Computed values

DFT-PBEsol predicts that TlPbCl2Br in Pmma has an electron effective mass m* of 0.45 m0.
revPBE+D3(BJ) predicts that NaGaSTe in R3m, no. 160 has an electron effective mass m* of 0.14 m0.
revPBE gives KLaHfO4 in P4/nmm, no. 129 an electron effective mass m* of 1.34 m0.
DFT (LDA) gives Al4P3As in Amm2, no. 38 (uniaxially strained by +2.4% along [010], zero transverse strain) (remark: doubtful) an electron effective mass m* of 0.31 m0.